Calculated properties

Q: What does GGA-PBEsol give for HfWTi2O8 (hafnium tungsten titanium oxide) [C2/m] (remark: doubtful: it relaxed to a cell whose proportions differ from the given one's by over 8%)?
A: The near-Fermi-level density of states (DOS, window half-width ≈ 0.4 eV) is 0.532 states/eV per atom and the largest atomic spin magnetic moment is 0.000 μB.